Computed values

Sc3LuH4O4Se4 [No. 8] by DFT (r2SCAN) -> ΔE_mix vs. P21/m LuHOSe and P21/m ScHOSe 3.555 meV atom⁻¹
Al5GaInP7 [No. 160] by DFT (PBEsol) -> calculated max. energy gap near EF 1.003 eV, calculated E_LUMO − E_HOMO 1.003 eV
Y3Mg2Ca (110) [No. 123], 10.6 Å film by DFT (r2SCAN) -> nearest-neighbor distance averaged over all atoms 3.311 Å, geometric slab thickness excluding atomic radii 8.222 Å, smallest interatomic separation 3.207 Å
PdPtF5 [No. 15], point defect Ir_Pt, 1 in 4 by DFT (PBEsol) (remark: doubtful: the cells may be in different spin or electronic states, so their differences needn't come from the stated change) -> density of states N(E) averaged over approximately EF ± 0.4 eV 0.414 states/eV per atom
SrPo (strontium polonide) [No. 225], (001) slab, 10.1 Å film by HSEsol -> ionization energy 4.80 eV
R-phase bismuth iron oxide, point defect Cl_O, 1 in 18 by DFT (PBEsol) -> lattice parameter along the a axis 5.616 Å, unit-cell parameter c 14.14 Å, mean dopant-site bond length (CN = 4) 2.678 Å, relative change in volume per atom 6.223 %
Sn2Co2CuAg3 [No. 166], neutral point defect Cu_Co, 32-atom cell, from the pure elements by DFT (r2SCAN) (remark: doubtful) -> E_form -0.26 eV
WYN3 (100) [No. 40], 5.6 Å film by TM -> calculated smallest direct gap 1.745 eV
NaCuHf2Se5 [P21/m], Zn substituting for Cu, 1 in 4 by rev-vdW-DF2 (remark: doubtful: it includes the strain energy of another functional's geometry) -> substitutional energy 0.20 eV
TaInO3 [No. 12] by DFT (PBEsol) -> lowest optical phonon frequency at Γ (imaginary shown as negative) 12.92 cm-1
Sn3AsTe2 (001) [No. 12], 6.6 Å film by DFT (r2SCAN) -> nearest-neighbor distance averaged over all atoms 2.957 Å, geometric slab thickness excluding atomic radii 4.422 Å, smallest interatomic separation 2.851 Å
YClBr2 [C2/m], sheet, 2 layers by rVV10 -> CBM depth below vacuum 3.72 eV
AgCuS (copper silver sulfide) [No. 62], (100) slab, 15.9 Å film by DFT (r2SCAN) -> surface formation energy 0.68 J/m2
MgIr2O6 [P42/mnm] by MACE-MPA-0 (machine-learned potential) -> lowest optical phonon frequency at Γ (imaginary shown as negative) 81.29 cm-1
Ba8Pt3Pd2 [C2/m] by DFT (PBEsol) (remark: without LO-TO splitting) -> ω_max(Γ) 118 cm-1
Sn4CuPd [No. 69], neutral point defect Pd_Cu, 24-atom cell, from the pure elements by optB88-vdW (remark: doubtful: it includes the strain energy of another functional's geometry) -> E_form -1.13 eV